## InPd₂SrSi (space group P4/nmm, #129)
PET-OMat-S (machine-learned potential) results
Hill-averaged shear modulus G_H: 27.09 GPa
aggregate Young's modulus Y (VRH): 73.00 GPa
elastic tensor component C11: 116.0 GPa
elastic tensor component C12: 47.47 GPa
elastic tensor component C13: 70.15 GPa
elastic tensor component C33: 115.3 GPa

## Zn₃Sr (space group R-3m, #166)
MACE-MPA-0 (machine-learned potential) results
Hill-averaged shear modulus G_H: 21.89 GPa
aggregate Young's modulus Y (VRH): 55.75 GPa
elastic tensor component C11: 89.59 GPa
elastic tensor component C12: 34.79 GPa
elastic tensor component C13: 17.07 GPa
elastic tensor component C33: 62.53 GPa